Computed values

PBEsol+D3(BJ) predicts that Cd₂SSe [P4̄m2, No. 115] (P4̄m2 configuration, 33% heteroatomic pairs) (remark: doubtful: it includes the strain energy of another functional's geometry) has a configurational energy (I212121 ordering taken as zero) of 0.880 meV per atom.
SevenNet-0 (machine-learned potential) gives B20 NiSi (uniaxial strain ∥ [110]: +3%) an elastic strain energy of 2.120 meV per atom and a uniaxial stress (+ tensile, − compressive) of 1.872 GPa.